First-principles data

Compound & Space group & System & Method & Remark & Result & experiment \\
\hline
Sr2MnO3 & C2/m & - & OFR2 & - & density of states within about 0.4 eV of the Fermi level 0.126 states/eV per atom; spin polarisation near the Fermi level -1.25 %; largest spin moment on one atom 3.203 μB & - \\
HfTi2PtS8 & C2/m & - & vdW-DF-cx & doubtful: the gap is so narrow that the bands may be crossed or inverted & calculated band gap 0.10 eV & - \\
TaTi2N3 & P63mc & - & GGA-PBEsol & - & volume 12.2 Å³/atom & - \\
Mg2SiO4 & P-3m1 & +2% biaxial strain in the (0001) plane & HSE06+BSE & - & binding energy of the lowest direct exciton 0.734 eV; refractive index at 589 nm with excitons 1.718 & unstrained Mg2SiO4 (olivine): refractive index = 1.651 (at 589 nm, mean index) \\